Computed values

r²SCAN ΔSCF gives a Zn atom (neighbours O at 1.86, 2.02, 2.16 and 2.18 Å; nearest metal Zn at 2.87 Å; 2.42 Å from the defect) at an O vacancy (charge +2; the missing O was bonded to 1 Ga and 2 Zn; nearest metals Zn at 1.9 Å, Ga at 2.4 Å, Zn at 2.4 Å, Ga at 2.7 Å and Zn at 2.8 Å) in amorphous ternary oxide containing gallium and zinc in a mole ratio of 1 to 1 (remark: not checked against measurements; a learned potential made the glass; without the cell's charged background, about 0.2 eV higher per unit of positive charge) a core-electron binding energy shift ΔCEBE of Zn 2p from the Zn mean in the defect-free film of 0.72 eV.